Calculated properties

Task: estimate the RPBE result for interstitial F at the coincidence interface of Si-terminated NiSi2(111) with O-terminated α-quartz SiO2(0001) (one impurity atom per 0.88 nm², near-coincidence match of 7:4 surface cells, in-plane rotation 19.1°, misfit accommodated by straining SiO<sub>2</sub> 2.4% and 2.4%) (remark: not checked against measurements; an idealized interface, with no sites tried inside the SiO2; the partner has distorted).
Answer: segregation energy at the most stable site, relative to an interstitial site in bulk NiSi<sub>2</sub> (negative = favourable) -3.80 eV